DFT results

When Ta2Nb4MoW5 (Cm) is calculated with PBEsol, the density of states within about 0.4 eV of the Fermi level is 0.730 states/eV per atom, the highest zone-centre vibration of the computed cell is 271.3 cm⁻¹ and the energy of mixing from TaNb2Mo3 and TaNb2W3 in the P2/m structure is -0.394 meV/atom.